First-principles data

At the RPBE level, Ru substituting for Ti at the coincidence interface of C54 TiSi2(001) with Si-terminated 3C-SiC(111) (one solute atom per 0.59 nm², matched at 3:7 surface cells, rotated by 10.7°, SiC strained by 1.6% and 1%, with a the shortest axis and c the longest) (remark: not checked against measurements; an idealized interface, with no sites tried inside the SiC) shows a segregation energy from a substitutional site in bulk TiSi2 (negative if bound) (most stable site) of -0.80 eV.

At the r2SCAN level, diffusion of the interstitial C along the coincidence interface of RhAl(110) with O-terminated α-quartz SiO2(0001) (periodic interface cell with 10:6 surface cells, 0° between the lattices, SiO2 strain 0.9% × -1.1%) (remark: this method missed its lab check; an idealized interface; metastable, as the host can rebuild around the defect) shows a migration barrier (along [001]) of 2.50 eV, a migration barrier (along [1-10]) of 2.50 eV, a migration barrier in the easiest direction minus the bulk's of 1.93 eV and a migration barrier in the easiest direction minus the bulk's, plus the segregation energy of -2.17 eV.

At the PBEsol at r2SCAN's lattice level, the Si-N pair (Si_Hf–N_O) in orthorhombic HfO2 (space group Pca21) (charge +3, at a 3-fold site of O, C1 symmetry, local vibrational mode: the highest of 2) (remark: its lab check passed, but had no case like this) shows a harmonic wavenumber of 947 cm-1.

At the ωB97M-V//r2SCAN+rVV10 level, CO on the α-cristobalite SiO2(101) facet with 4.9 Si–H bonds per nm² (undissociated, 0.61 molecules/nm²) (remark: not checked against measurements) shows an adsorption energy (negative if bound) of -0.15 eV.

According to RPBE, Sb diffusion along the (11-21)[1-100] symmetric tilt grain boundary in hcp Ru (remark: the same calculation in r2SCAN missed its lab check) has a migration barrier of the pair of substitutional Sb and a vacancy on Ru sites (along [1-100]) of 1.77 eV and a migration barrier of the pair of substitutional Sb and a vacancy on Ru sites (along [11-2-6]) of 1.77 eV.

At the r2SCAN with HSE06 band edges level, Ag on Zr's site in Pb2ZrTiO6 (space group R3m) (remark: a further charge may be stable) shows a lowest stable charge of -3 e.

According to r2SCAN, a Zn atom (bonded to 4 O; 3.93 Å from the defect) at interstitial H (charge +1; as a hydroxyl; nearest metals In at 2.4 Å, Zn at 2.4 Å, In at 2.7 Å, Zn at 2.7 Å and In at 2.7 Å) in amorphous In-Zn oxide (In:Zn = 1:1) (remark: not checked against measurements; a learned potential made the glass; without the cell's charged background, about 0.2 eV higher per unit of positive charge; with the core hole its sign may differ) has an initial-state Zn 1s binding-energy shift (relative to its element's mean in the defect-free film) of -0.19 eV and an initial-state Zn 1s binding-energy shift (relative to the same atom without the defect) of 0.00 eV.

At the r2SCAN with HSE06 band edges + a polaron self-interaction correction level, Mg on the Ti site in rhombohedral BaTiO3 (remark: a charge may not be stable; the host's gap is unsure; the carriers probably lie mostly on the host's atoms) shows a transition level above valence band (0/-1) of 0.60 eV, a transition level below conduction band (0/-1) of 3.36 eV, a transition level above valence band (-1/-2) of 0.65 eV and a transition level below conduction band (-1/-2) of 3.31 eV.